Formula & Symmetry & Functional & Average Sr Bader charge [e] & Average Y Bader charge [e] & Average Se Bader charge [e] \\
\hline
SrY$_4$Se$_5$ & C2/m & r2SCAN+rVV10 & 1.40 & 1.70 & -1.64 \\